- Gd in place of Hf at the 180° domain wall on (100) in polar orthorhombic (Pca21) HfO2, with the tetragonal pattern kept and the polar layers in register, charge -1, defect at (0, 0, 0) of the non-polar parent's cell, one defect per 51 Å² of wall: r2SCAN+rVV10 min. Gd bond length (most stable DW site) 2.18 Å, net Bader charge of Gd at its preferred position at the wall 2.21 e, shortest Gd bond length in the preferred domain 2.16 Å, net Bader charge of Gd in the lower-energy domain 2.20 e